Computed values

We ran RPBE//rev-vdW-DF2 on CO dissociation (CO* → C* + O*) on Mo(110) with atomic chlorine preadsorbed at 8.9 nm⁻² (1.12 nm² cell) (remark: the barrier may be too high, as the path starts above the reactants' lowest state) and found that its activation energy from the adsorbed reactant is 1.59 eV and its coverage-induced shift of the transition-state energy from its clean-surface value, both relative to the gas phase is 1.79 eV.
When the reaction Mo(C6H6)2* → Mo(C6H6)* + C6H6* on Si-terminated tetragonal MoSi2(112) precovered with 1.2 C6H6 per nm² (1.65 nm² cell) is calculated with RPBE//rev-vdW-DF2 (remark: an adsorbed state may be short-lived; the path may rise further; only an estimate, as no saddle converged; the reactant is unbound in this method, so this means little), the activation energy from the adsorbed reactant is 0.16 eV.
When the Rh(hfac)(CO)$_{2}$* → Rh(CF$_{3}$C(O)CC(CF$_{3}$)O)(CO)$_{2}$* + H* step on a rhodium(211) surface precovered with 5.6 CH$_{3}$ per nm² (1.78 nm² cell, hfac: hexafluoroacetylacetonate) is calculated with RPBE//rev-vdW-DF2 (remark: the reactant is unbound in this method, so this means little), the activation energy from the adsorbed reactant is 1.57 eV.
When the reaction SiH2I2* → SiH2I* + I* on Si-terminated C54-TiSi2(111) precovered with 8.8 Si per nm² (1.36 nm² cell) is calculated with optB88-vdW//rev-vdW-DF2 (remark: the same calculation in rev-vdW-DF2 missed its lab check on clean surfaces' barriers), the activation energy from the adsorbed reactant is 0.43 eV, the reverse barrier referenced to the products adsorbed separately is 1.03 eV and the apparent activation energy relative to the gas-phase reactant is -0.22 eV.
When the H-transfer step from adsorbed CH$_{3}$NH$_{2}$ to the Pt(111) surface, CH$_{3}$NH$_{2}$* → CH$_{2}$NH$_{2}$* + H* is calculated with optB88-vdW//rev-vdW-DF2 (remark: the same calculation in rev-vdW-DF2 missed its lab check), the activation energy from the adsorbed reactant is 1.19 eV and the apparent activation energy relative to the gas-phase reactant is -0.25 eV.
When the reaction Ru(CH2CHCH2)2(cod)* → Ru(CH2CHCH2)(CH2CHCH)(cod)* + H* on Ru(0001) precovered with 7.5 NH per nm² (1.59 nm² cell, cod: 1,5-cyclooctadiene) is calculated with RPBE//rev-vdW-DF2 (remark: the layer has a lower arrangement that the search missed; the reactant is unbound in this method, so this means little), the activation energy from the adsorbed reactant is 1.17 eV.
When the reaction CH3C* → CH2C* + H* on Co/Si-terminated CoSi2(110) is calculated with RPBE//rev-vdW-DF2, the activation energy from the adsorbed reactant is 1.10 eV.
When the reaction Al(C2H5)3* → Al(C2H5)2* + C2H5* on Al-terminated Al3Ta(110) precovered with 7.2 CH3 per nm² (1.4 nm² cell) is calculated with optB88-vdW//rev-vdW-DF2 (remark: the same calculation in rev-vdW-DF2 missed its lab check on clean surfaces' barriers; it may split as it lands; the layer has a lower arrangement that the search missed; only an estimate, as no saddle converged), the activation energy from the adsorbed reactant is 1.81 eV.
We ran RPBE//rev-vdW-DF2 on dissociation of adsorbed Ir(CH$_{2}$CH)(acac) into adsorbed Ir(CH$_{2}$CH) and adsorbed acetylacetonate on the (100) surface of Ir (acac: acetylacetonate) and found that its activation energy from the adsorbed reactant is 0.72 eV.
We ran RPBE//rev-vdW-DF2 on the reaction Al(CH$_{3}$CH(CH$_{2}$)CH$_{3}$)Cl* → AlCl* + CH$_{3}$CH(CH$_{2}$)CH$_{3}$* on Al-terminated D023-ZrAl$_{3}$(110) and found that its activation energy from the adsorbed reactant is 0.62 eV.
When Hf(NH)F(ads) → HfF(ads) + NH(ads) on mixed-terminated (Hf/N) HfN(100) is calculated with r2SCAN+rVV10//rev-vdW-DF2 (remark: the same calculation in rev-vdW-DF2 missed its lab check; the saddle has no imaginary mode on a rigid slab), the activation energy from the adsorbed reactant is 2.75 eV.
We ran rev-vdW-DF2 on the formation of Al(N(CH$_{3}$)$_{2}$)* and Cl* from Al(N(CH$_{3}$)$_{2}$)Cl* on the Al-terminated (10$\bar{1}$1) facet of Ni$_{2}$Al$_{3}$ (remark: this method missed its lab check) and found that its activation energy from the adsorbed reactant is 0.45 eV.
We ran r2SCAN+rVV10//rev-vdW-DF2 on the cleavage of one H atom from adsorbed CH$_{3}$CCHCCH$_{2}$ to form CH$_{3}$CCHCCH* and H* on the Sc/Si termination of ScSi(010) (axes chosen so that c < a < b) (remark: the same calculation in rev-vdW-DF2 missed its lab check) and found that its activation energy from the adsorbed reactant is 1.02 eV.
We ran optB88-vdW//rev-vdW-DF2 on the reaction Sc(Me-amd)3* → Sc(CH3NC(CH3)NCH2)(Me-amd)2* + H* on Al/Sc-terminated Al3Sc(111) precovered with 3.4 C2H5 per nm² (2.03 nm² cell, Me-amd: N,N'-dimethylacetamidinate) (remark: the same calculation in rev-vdW-DF2 missed its lab check on clean surfaces' barriers) and found that its activation energy from the adsorbed reactant is 1.07 eV, its apparent activation energy relative to the gas-phase reactant is -0.78 eV and its coverage-induced shift of the transition-state energy from its clean-surface value, both relative to the gas phase is 1.03 eV.
When the reaction SiI3OC(CH3)(CHC(CH3)(O))* → SiI2OC(CH3)(CHC(CH3)(O))* + I* on Ni/Si-terminated NiSi(010) (axes b < a < c) is calculated with RPBE//rev-vdW-DF2 (remark: a lower, chelated state may have been missed; the barrier may be too low, as DFT didn't follow the whole path; it probably has a faster way to split; may include a sideways shift of the top layer, which this method favours), the activation energy from the adsorbed reactant is 0.36 eV.
When the reaction CNH2* → CNH* + H* on Al/Cu-terminated θ-CuAl2(101) is calculated with optB88-vdW//rev-vdW-DF2 (remark: the same calculation in rev-vdW-DF2 missed its lab check), the activation energy from the adsorbed reactant is 1.00 eV.
When the dissociation of adsorbed SiCl$_{2}$OCH$_{3}$ into adsorbed SiClOCH$_{3}$ and adsorbed Cl on the Si-terminated (021) surface of ZrSi$_{2}$ (c < a < b setting) is calculated with RPBE//rev-vdW-DF2, the activation energy from the adsorbed reactant is 1.02 eV.
We ran rev-vdW-DF2 on the reaction Al(CH3)* → Al* + CH3* on Al/Rh-terminated RhAl(110) precovered with 15.8 Al per nm² (1.01 nm² cell) (remark: this method missed its lab check on clean surfaces' barriers; the surface itself rearranges) and found that its activation energy from the adsorbed reactant is 0.86 eV and its reverse barrier referenced to the products adsorbed separately is 0.56 eV.
When the surface reaction cyclo[C(CH$_{3}$)(SiH$_{3}$)CHCHCHCH]* → cyclo[C(CH$_{3}$)(SiH$_{2}$)CHCHCHCH]* + H* over the Si-terminated (210) facet of HfSi (axes b < c < a) is calculated with RPBE//rev-vdW-DF2, the activation energy from the adsorbed reactant is 0.48 eV and the apparent activation energy relative to the gas-phase reactant is -0.08 eV.
We ran rev-vdW-DF2 on N(CH$_{3}$)$_{2}$(ads) → CH$_{3}$NCH$_{2}$(ads) + H(ads) on Al/Cu-terminated η2-CuAl(001) in the b < c < a axis setting (remark: this method missed its lab check; the barrier may be too low, as DFT didn't follow the whole path) and found that its activation energy from the adsorbed reactant is 0.82 eV.
We ran optB88-vdW//rev-vdW-DF2 on the reaction SiH3CH3* → CH3* + SiH3* on Ru/Si-terminated CsCl-type RuSi(110) precovered with 7.2 Cl per nm² (0.97 nm² cell) (remark: the same calculation in rev-vdW-DF2 missed its lab check on clean surfaces' barriers; the layer rearranges into a higher form than its reference, and a lower one may exist; the barrier may be too high, as the path starts above the reactants' lowest state; the surface itself rearranges) and found that its activation energy from the adsorbed reactant is 1.54 eV.
When the formation of surface-bound Mo(N(CH$_{3}$)$_{2}$)2 and N(CH$_{3}$)$_{2}$ fragments from adsorbed Mo(N(CH$_{3}$)$_{2}$)3 on the (110) face of Mo$_{5}$Si$_{3}$ terminated by Si atoms is calculated with optB88-vdW//rev-vdW-DF2 (remark: the same calculation in rev-vdW-DF2 missed its lab check), the activation energy from the adsorbed reactant is 0.00 eV.
When *CH$_{3}$CH(CH$_{3}$)NCCH$_{3}$ → *CH$_{3}$C(CH$_{3}$)NCCH$_{3}$ + *H on NiAl(100) (Al-terminated) is calculated with rev-vdW-DF2 (remark: this method missed its lab check), the activation energy from the adsorbed reactant is 0.88 eV.
We ran optB88-vdW//rev-vdW-DF2 on the surface reaction Co(CH$_{2}$CHCH$_{2}$)(CO)$_{3}$_ads → Co(CH$_{2}$CHCH$_{2}$)(CO)$_{2}$_ads + CO_ads over Co(0001) (remark: the same calculation in rev-vdW-DF2 missed its lab check; a ligand is bound by another atom than usual; it probably has a faster way to split; the saddle is mainly another motion than the bond's breaking) and found that its activation energy from the adsorbed reactant is 0.13 eV.